DFT results

Crystal & Space group & expt. & Functional & Result \\
\hline
titanium chromium germanide Ti$_4$Cr$_2$Ge$_5$ & Ibam & - & DFT-r2SCAN & bulk modulus 120 GPa \\
Hf$_2$ZrIrAu$_2$Al$_3$ & Amm2 & - & DFT-r2SCAN & resistivity times mean free path along worst axis 53.1 ×10⁻¹⁶ Ω m² \\
KHTeOF$_4$ & P2$_1$ & - & DFT-r2SCAN & hole mass (along a) 3.8 m_e; hole mass (along b) 27 m_e \\
Ir$_3$ZnIn$_2$ intermetallic & P4/mmm & - & DFT-r2SCAN & interband ε2 (0.5 eV) 33; interband ε2 (0.75 eV) 23; interband ε2 (1 eV) 22; interband ε2 (1.25 eV) 22; interband ε2 (1.5 eV) 21; interband ε2 (2 eV) 19 \\
zinc sulfide (ZnS) & P3m1 & ZnS (cubic): refractive index 2.368 (wavelength not clearly stated); ZnS (phase not stated): electronic permittivity 5.07 (300 K); ZnS (wurtzite, P63mc): size of the birefringence 0.02 & r2SCAN shifted to the HSE06 gap & refractive index at long wavelengths 2.28; electronic permittivity 5.21; refractive index at 589 nm 2.37; birefringence at long wavelengths 0.006; birefringence at 589 nm 0.007; Abbe number 20 \\
Hf$_5$NbRu$_4$ intermetallic & P4/mmm & - & DFT-r2SCAN & nearest neighbours (Hf–Ru) 2.79 Å; nearest neighbours (Hf–Nb) 2.97 Å \\
yttrium scandium aluminum oxide Y$_2$ScAlO & P4/mmm & - & DFT-r2SCAN & colour CIELAB (L*) 81; colour CIELAB (a*) -2; colour CIELAB (b*) 7; colour CIELAB (C*) 8 \\
bismuth iron tantalum oxide BiFeTaO$_6$ & P4$_2$nm & - & r2SCAN+U & volume 12 Å³/atom \\
manganese chromium iridium oxide MnCr$_2$IrO$_8$ & Cmmm & - & r2SCAN+U & quadrupole coupling size (Cr) 15.5 MHz; highest NQR line (Cr) 7.83 MHz \\
Be$_2$Ge$_2$As$_3$P & C2 & - & r2SCAN shifted to the HSE06 gap & refractive index at long wavelengths 3.21; electronic permittivity 10.3; refractive index at 589 nm 3.67; birefringence at long wavelengths 0.070; birefringence at 589 nm 0.132; onset of direct absorption at 1 per μm 2.48 eV \\
C$_5$H$_{10}$N$_2$O$_6$ & P2$_1$ & - & r2SCAN+rVV10 & elastic constant (C11) 17.7 GPa; elastic constant (C12) 11.4 GPa; elastic constant (C13) 17.5 GPa; elastic constant (C22) 29.9 GPa; elastic constant (C23) 12.2 GPa; elastic constant (C33) 21.5 GPa \\
strontium palladium tin antimonide Sr$_2$Pd$_4$SnSb$_3$ & P$\bar{4}$m2 & - & DFT-r2SCAN & colour CIELAB (L*) 78; colour CIELAB (a*) -1; colour CIELAB (b*) 37; colour CIELAB (C*) 37 \\